| Formula | Space group | Case | Method | Remark | Computed E_gap [eV] | measured |
|---|---|---|---|---|---|---|
| GaInO3 | Cm | +3% [010] uniaxial strain | HSE06@PBE | - | 2.7 | unstrained GaInO3 (β-Ga2O3 type, C2/m): band gap = 3.3 eV (approximate) |
| 4H-Ge | P63/mmc | +2.25% biaxial strain in the (10-10) plane | hybrid DFT (HSE06) | - | 0.2 | - |
| alpha-quartz-type AlO4P | - | -2.4% biaxial strain in (11-20), no Poisson relaxation | DFT (PBE) | - | 5.7 | unstrained AlO4P (phase not stated): optical gap = 8.1 eV |
| Pb2ZrSnO6 | Pmm2 | -0.75% uniaxial strain along [100] | HSE06@PBE | doubtful: the k-points may have missed a band edge, or a crossing of bands | 3.9 | - |